We ran SevenNet-l3i5 (machine-learned potential) on BC2P in Pmm2, No. 25 (remark: doubtful: it relaxed to a cell whose proportions differ from the given one's by over 8%) and found that its bulk modulus B_0 is 211 GPa.